With r²SCAN, static, by perturbation theory, we obtain for orthorhombic NaMoO2(BrO4) (P21212) a static powder d_eff of 2.07 pm/V and a largest zero-frequency second-harmonic coefficient d for co-polarized fields of 2.83 pm/V.
With r²SCAN+rVV10, we obtain for triclinic TlCu3In6SiTe13 (P1) a r2SCAN Boltzmann-transport lattice thermal conductivity κl along the best-conducting direction at room temperature of 0.85 W m-1 K-1.
With HSE06, we obtain for hexagonal BaIn2P2 (P63/mmc) (carriers: electrons) a smallest vertical energy difference, up to 5 eV, between the electron band and the next band near the conduction band edge in HSE06 of 0.01 eV.
With HSE06, we obtain for rhombohedral NF3·3HF (R-3) a computed direct band gap of 9.50 eV.
Calculations on monoclinic ordered Hf0.3Ti0.7O2 (P2/c) with HSE06, of the electrons alone, at long wavelengths yield a refractive index of 2.301 and a linear birefringence of 0.145.
Calculations on Ta2VO6 (P42/mnm) with r²SCAN+U (remark: without LO-TO splitting) yield a top zone-centre optical mode of 850 cm-1.
Calculations on cubic BeS3 (I-43m) with HSE06 yield a formation enthalpy of -0.5 eV/atom.
Calculations on trigonal PdGe2O6 (P-31m) (temperature: 300) with Boltzmann equation in PET-MAD, on a structure that the potential relaxed and DFT didn't yield a relative weight of the Wigner coherence term in κ_lat at room temperature (BTE with an ML interatomic potential) of 1.07 %, a four-phonon scattering fraction for heat-carrying phonons at room temperature (BTE, MLIP) of 2.1 %, a cutoff MFP giving half of the total lattice thermal conductivity at room temperature by the BTE with a machine-learned force field of 85.4 nm, a κph(300 K) along a from Boltzmann transport with a machine-learned force field of 34.11 W m-1 K-1, a MLIP-based phonon thermal conductivity in the b direction at room temperature from Boltzmann transport theory of 34.11 W m-1 K-1 and a phonon thermal conductivity along the c axis at room temperature from the BTE with an ML potential of 35.14 W m-1 K-1.
With r²SCAN, with independent particles, we obtain for ZrRuRhAl (P63mc) a thin-film extinction coefficient (k) at λ = 365 nm of 2.72 and a real part of the film's complex refractive index at 365 nm of 2.75.
With r2SCAN, we obtain for orthorhombic Ge4NbWN8 (Pmma) a compression modulus of 105 GPa.
Calculations on hexagonal SrZn3Al2 (P6/mmm) with r²SCAN, for the best-conducting or the mean polarisation yield a lowest plasmon energy (best-conducting or mean polarization) of 12.58 eV.
Calculations on the (001) surface plane of tetragonal V3SbO10 (P4/n) with r²SCAN+rVV10 (remark: may be polar) yield an E_surf of 0.9 J m⁻².
With r2SCAN, we obtain for the (100) surface plane of cubic Cu6TaNbTe8 (F-43m) an E_surf of 0.4 J m⁻².
Calculations on the (210) surface plane of cubic ScRh2In (Fm-3m) with r2SCAN yield an E_surf of 1.9 J m⁻².
With r2SCAN, we obtain for Lu2PdSi3 (P63/mmc) a mean atomic volume of 18 Å3/atom.
With r2SCAN, we obtain for the (001) surface plane of orthorhombic TaW2B (Pmmn) an E_surf of 4.1 J m⁻².
Calculations on tetragonal ZnCN2 (I-4m2) with DD-r²SCANH with spin-orbit coupling yield a DD-r²SCANH Eg(min. direct) − Eg(fundamental) of 0.62 eV.
With DD-r²SCANH with spin-orbit coupling, we obtain for trigonal WBSe3 (P-3m1) a computed band-gap energy of 1.7 eV.
Calculations on triclinic Sc2Ti5O13 (P-1) with r2SCAN yield a mean atomic volume of 11 Å3/atom.
With r²SCAN+U, we obtain for MoO(SO4) (P21/m) a largest atomic magnetic moment of 1.55 μB, a saturation magnetization of 0.00 T and an energetic preference for ferromagnetism over the lowest-lying alternative ordering of -4 meV per magnetic atom.
With r2SCAN, we obtain for Y2Co2C3 (P-4m2) a rigidity modulus of 67 GPa and an elastic modulus of 173 GPa.
Calculations on hexagonal Bi4Ta9Nb3S24 (P-62m) (temperature: 300) with r2SCAN yield a r2SCAN Boltzmann-transport lattice thermal conductivity κl along the best-conducting direction at room temperature of 9.45 W m-1 K-1, a Tr(κL)/3 of the isotopically pure material at room temperature (BTE, r2SCAN functional) of 6.99 W m-1 K-1, a proportion of heat-carrying phonon scattering due to four-phonon interactions in an r2SCAN BTE calculation at room temperature of 10.1 %, a phonon mean free path at which the normalized cumulative κL reaches 0.5 (BTE with r2SCAN, T = 300 K) of 44.1 nm, a κ_lat along the a axis at room temperature from the phonon Boltzmann equation in r2SCAN of 9.45 W m-1 K-1 and a κ_lat,b (300 K, BTE, r2SCAN) of 9.45 W m-1 K-1.
Calculations on rhombohedral Ba6Bi7O21 (R-3) with r²SCAN, from the optical spectrum yield an intraband plasma frequency of 3.21 eV.
Calculations on MnV5O12 (Pm) with r²SCAN+U yield a frequency of the lowest Γ-point optical mode of 90 cm-1.
With r2SCAN, we obtain for tetragonal Li5AgIn4Al2Te12 (I-4) a magnetization M of 0.0 Bohr magnetons per atom.
With r2SCAN, we obtain for wurtzite LiF (P63mc) a ρ of 2.19 g/cm³, a formation energy ΔEcp relative to the most competing phases of 32 meV per atom and a cohesive energy of 4.37 eV/atom. When LiF (Fm-3m) is measured, the cohesive energy is 4.4145 eV per atom (single crystal, atomization enthalpy at 298.15 K). When LiF (cubic, Fm-3m) is measured, the density is 2.635 g/cm³ (293 K).
With r²SCAN, from the Fermi surface, we obtain for hexagonal YScH (P63/mmc) a ⟨ħω_p⟩ of 2.73 eV.
Calculations on the (10-11) surface of CaNd3Te4 (R-3m) with r2SCAN yield an electron work function of 2.7 eV.
Calculations on the (102) surface plane of orthorhombic NaGaSb4 (Pnma) with r²SCAN+rVV10 (remark: may be polar) yield an E_surf of 0.6 J m⁻².
Calculations on monoclinic PbGeTeSe (Cm) with r²SCAN+rVV10 yield a formation enthalpy of -0.3 eV/atom.
Calculations on trigonal Sb(BO3)(TeO3) (P31c) with r²SCAN+rVV10 yield a computed direct band gap of 3.69 eV.
With HSE06 with spin-orbit coupling, we obtain for orthorhombic GeTe (Cmc21) a ΔEg (smallest vertical gap minus band gap, HSE06 with SOC) of 0.51 eV and a spin–orbit lowering of the HSE06 gap Eg of 0.13 eV.